Simulation summary

compound; space group; system; theory; remark; result
orthorhombic Ge13Se3; Pmma; temperature: 300; Boltzmann equation in r2SCAN; -; "mean relative phonon linewidth at room temperature (r2SCAN) 0.8 %; fractional contribution of intermode tunnelling to κ_ph at room temperature from the phonon Boltzmann equation in r2SCAN 3.74 %"
tetragonal NiCaBN; P4/nmm; -; DFT-r2SCAN; -; K_0 139 GPa
monoclinic LiNaSi2; C2/c; -; DFT-HSE06; -; theoretical energy band gap 0.92 eV
CsInBiSb3; Pnma; -; r2SCAN+rVV10; -; average volume per atom 38.5 Å3/atom
trigonal W2SiS6; P-3m1; temperature: 300; Boltzmann equation in r2SCAN+rVV10; -; "direction-averaged lattice contribution to the thermal conductivity at room temperature from Boltzmann transport theory at the r2SCAN level 84.96 W/m·K; lowest directional κ_L at room temperature (r2SCAN, phonon BTE) 1.21 W/m·K; κ_lat anisotropy (most conductive over least conductive direction) at room temperature in r2SCAN with a dispersion correction 104.6; mean fractional phonon linewidth ⟨Γ/ω⟩ at room temperature from vdW-corrected r²SCAN 0.4 %; fractional contribution of intermode tunnelling to κ_ph at room temperature from the phonon Boltzmann equation in r2SCAN 0.13 %"
hexagonal InSiPS; P6_3mc; -; r2SCAN+rVV10; -; K_0 35 GPa
tetragonal AlCd2CuTe4; I-42m; -; DFT-HSE06; -; theoretical energy band gap 1.84 eV
(10-1) triclinic ClF8P surface; P-1; -; r2SCAN+rVV10; may be polar; surface energy σ 0.34 J/m²
hexagonal AlLiSi7As2; P6_3mc; -; DFT-r2SCAN; -; average volume per atom 20.9 Å3/atom
rhombohedral Ta2HfN2; R-3m; -; DFT-r2SCAN; -; E_form -1.29 eV atom⁻¹
cubic Pb8CdCs6; Pa-3; -; r2SCAN+rVV10; -; theoretical energy band gap 1.12 eV
Mn2PtO6; P-31m; -; r2SCAN+U; -; K_0 251 GPa
Dy2YPbB; P4/mmm; -; Meep, on r2SCAN; -; "wire grid polarizer contrast ratio at 365 nm 40.1 dB; 365 nm transmittance as a wire-grid polarizer 64 %"
tetragonal Ba2SiSb4; I-42d; temperature: 300; DFT-r2SCAN; -; "highest principal lattice thermal conductivity (LTC) at room temperature from an r2SCAN phonon BTE calculation 0.55 W/m·K; directionally averaged lattice thermal conductivity κ_l at room temperature for a monoisotopic composition (Peierls–Boltzmann equation, r2SCAN) 0.55 W/m·K; relative weight of four-phonon processes in the scattering of heat-conducting phonons at room temperature (r2SCAN Boltzmann transport) 9.4 %; cutoff MFP giving half of the total lattice thermal conductivity at room temperature by the BTE with the r2SCAN meta-GGA 13.5 nm; lattice thermal conductivity along the a axis at room temperature from the Boltzmann transport equation with r2SCAN 0.54 W/m·K; lattice thermal cond. κ_latt ∥ b (T = 300 K, r2SCAN, Boltzmann eq.) 0.54 W/m·K"
tetragonal GaZn2AgSe4; I-42m; -; DFT-r2SCAN; -; average volume per atom 23.8 Å3/atom
(310) triclinic AlBe3CuTe5 surface; P1; -; r2SCAN+rVV10; -; surface energy σ 0.57 J/m²